Computed values

compound & system & theory & remark & lower limit of log10 of the uptake rate on Si3N4 over that on SiO2 (150 °C) & lower limit of log10 of the uptake rate on Si3N4 over that on SiO2 (250 °C) & lower limit of log10 of the uptake rate on Si3N4 over that on SiO2 (350 °C) & upper limit of log10 of the uptake rate on Si3N4 over that on SiO2 (150 °C) & upper limit of log10 of the uptake rate on Si3N4 over that on SiO2 (250 °C) & upper limit of log10 of the uptake rate on Si3N4 over that on SiO2 (350 °C) \\
\hline
amorphous Si$_3$N$_4$ film surface (4.3 NH$_2$/nm² and 4.3 NH/nm²) against amorphous SiO$_2$ film surface (4.1 OH/nm²) & initial uptake of tricarbonyl(trimethylenemethane)ruthenium after the inhibitor acetylacetone (enol) (100 Pa; a layer with a one-molecule gap in each cell wherever it stays), precursor pressure of 10 Pa & transition-state theory on ωB97M-V//r2SCAN+rVV10 (no better than guessing on published processes) & r2SCAN+rVV10 missed its lab check on sticking probabilities; first steps on ideal surfaces, not a film's selectivity; one patch of a glass that a learned potential made; the limits are for a further step that takes 1 s or no time; the reference surface relaxed to a lower form; the slab has a lower form; this approach missed its lab check on selectivity & -6.0 & -5.3 & -5.0 & -4.7 & -2.6 & 0.0 \\